DFT results

Ge₃Si (Pmma), Pb_Ge center (site 3 of 3), 1 out of 24; r²SCAN; lattice constant a: 3.990 Å; lattice constant b: 3.999 Å; lattice constant c: 11.28 Å; mean distance from the doped site to its 4 nearest neighbours: 2.613 Å; change in volume per atom: 2.087 %
HfS₃ (P2₁/m), Co_S center (site 1 of 3), 1 out of 24; r2SCAN+D3(BJ); lattice constant a: 5.083 Å; lattice constant b: 3.603 Å; lattice constant c: 8.966 Å; mean distance from the doped site to its nearest neighbour: 2.220 Å; change in volume per atom: -0.160 %
D03 Fe3Ga (Fm-3m), Ge substituting for Fe (next to 8 Fe), 8.33% Ge; PBEsol; lattice constant a: 5.674 Å; mean distance from the doped site to its 8 nearest neighbours: 2.438 Å; change in volume per atom: 0.450 %
Nb₄N₅ (I4/m), Hf_Nb center, 25% Hf doping; r²SCAN; lattice constant a: 7.005 Å; lattice constant c: 4.262 Å; mean distance from the doped site to its 6 nearest neighbours: 2.174 Å; change in volume per atom: 3.250 %